At the DFT-PBE level, monoclinic Hf₂ZrCN₂ (Pm) (remark: doubtful: it includes the strain energy of another functional's geometry) shows a mixing energy relative to Hf₂ZrN₃ and Hf₂ZrC₃ in the P2/m structure of -40.62 meV per atom.